Simulation summary

When an O vacancy with added H and F near the interface of SiO2 on Si0.75Ge0.25(001) strained to Si (0.3 Å deep in Si₀.₇₅Ge₀.₂₅, measured from interface 1) is calculated with r²SCAN (remark: one site in one model; this method missed its lab check), the Si-H bond length (charge state 0) is 1.474 Å, the harmonic Si-H stretch wavenumber (charge state 0) is 2257 cm-1, the anharmonic Si-H stretch wavenumber (charge state 0) is 2190 cm-1, the harmonic Si-D stretch wavenumber (charge state 0) is 1624 cm-1 and the anharmonic Si-D stretch wavenumber (charge state 0) is 1589 cm-1.